First-principles data

formula & space group & theory & remark & net magnetic moment μ [μB per atom] \\
\hline
Rh$_{4}$YNaB$_{4}$ & #22 & DFT (r2SCAN) & - & 0.00 \\
Co$_{2}$Mn$_{2}$C & #123 & DFT (PBE) & - & 0.51 \\
dititanium monoxide & #141 & DFT (r2SCAN) & - & 0.00 \\
V$_{2}$H$_{2}$O & #12 & DFT (r2SCAN) & - & 0.00 \\
DySbTe & P4/nmm & DFT (PBE) & 4f moments left out & 0.00 \\
Al$_{4}$Rh$_{4}$ScSi$_{4}$ & #139 & DFT (PBE) & - & 0.00 \\
AlAu$_{4}$ & #198 & DFT (r2SCAN) & - & 0.00 \\
Li5PbSn & R3m & DFT (r2SCAN) & - & 0.00 \\
NiCs$_{2}$F$_{5}$ & #123 & PBE+U & - & 0.00 \\
Pb2CdBr6 & P-3 & optB86b-vdW & - & 0.00 \\
hydridosilsesquioxane & #148 & r2SCAN+rVV10 & - & 0.00 \\
Ru$_{3}$W$_{3}$Ti$_{2}$ & #123 & DFT (r2SCAN) & - & 0.00 \\
CrGe$_{2}$O$_{6}$ & #65 & r2SCAN+U & the magnetic order is undecided & 0.22 \\
chalcopyrite copper indium disulfide & - & DFT (PBE) & - & 0.00 \\
MgNaKO$_{2}$ & #15 & DFT (r2SCAN) & - & 0.00 \\
Cd$_{3}$LiCsTe$_{4}$ & #160 & DFT (r2SCAN) & - & 0.00 \\
NbVO$_{4}$H & #9 & r2SCAN+rVV10 & - & 0.43 \\
CrOsP & Pnma & DFT (r2SCAN) & - & 0.00 \\
Cu3S8 & R-3 & r2SCAN+rVV10 & - & 0.00 \\
Al3Si3O3N5 & P-6 & DFT (r2SCAN) & - & 0.00 \\
LiMnO$_{5}$As & #2 & r2SCAN+U+rVV10 & - & 0.00 \\
Ba2AuO2Br & R-3m & r2SCAN+rVV10 & - & 0.00 \\
potassium bromoplatinite & #123 & r2SCAN+rVV10 & - & 0.00 \\
Th$_{2}$GdSi$_{6}$ & #191 & DFT (r2SCAN) & - & 0.00 \\